First-principles data

AgCuGeSe3 in #8 by revTPSS => DOS near EF (about ±0.2 eV) 0.156 states/eV per atom
CoHf2Ni2Si4 in #44, under 2.5 GPa by PBE => DOS near EF (about ±0.2 eV) 0.665 states/eV per atom